Computed values

At the DFT (r2SCAN) level, an In-for-Ge substitution in BaMgAgGe₂ (I-4m2, no. 119) (substituted fraction x = 1/18) shows a substitution energy of 0.31 eV.

According to DFT (r2SCAN), a Te-for-Sb substitution in InGa₄As₄Sb (Imm2, no. 44) (substituted fraction x = 1/5) (remark: doubtful) has a substitution energy of 0.09 eV.

At the r2SCAN+rVV10 level, a Ge-for-P substitution in LaCrP₂O₈ (P-3, no. 147) (substituted fraction x = 1/6) shows a substitution energy of 4.72 eV.

According to r2SCAN+SOC, Zn substituting for Ga (site 2 of 2) in Sc9Ga3O2 (P-3m1) (1 in 6) has a substitution energy of 0.72 eV.

At the r2SCAN+SOC level, an Al-for-Zn substitution in LaPdCuZn (R3m, no. 160) (substituted fraction x = 1/8) (remark: doubtful: it includes the strain energy of another functional's geometry) shows a substitution energy of -0.41 eV.

At the optB86b-vdW level, a Sn-for-Mg substitution in MgTi₃C (Pm-3m, no. 221) (substituted fraction x = 1/8) (remark: doubtful: it includes the strain energy of another functional's geometry) shows a substitution energy of -1.94 eV.

At the hybrid DFT (HSE06) level, Au substituting for Pd in Ca3PdAg2 (P4/mmm) (1 in 4) shows a substitution energy of 0.09 eV.

At the MACE-MPA-0 (machine-learned potential) level, a Sn-for-Si substitution in Ca₂Pd₆Si (R-3m, no. 166) (substituted fraction x = 1/4) (remark: doubtful) shows a substitution energy of 1.52 eV.

At the rev-vdW-DF2 level, a S-for-Se substitution (site 2 of 8) in Hf₂ZrSnSe₈ (P3m1, no. 156) (substituted fraction x = 1/24) (remark: doubtful: it includes the strain energy of another functional's geometry) shows a substitution energy of -0.52 eV.

According to rMS-RPBEl, Cd substituting for Ag in PtAgF4 (Fmmm) (1 in 4) (remark: doubtful: it includes the strain energy of another functional's geometry) has a substitution energy of -2.72 eV.

At the rVV10 level, Ce substituting for Ti in 1T-TiS2 (P-3m1) (1 in 9) shows a substitution energy of -0.41 eV.

According to hybrid DFT (HSE06), Zn substituting for Mg in MgPd4In3 (I4/mmm) (1 in 4) has a substitution energy of 0.65 eV.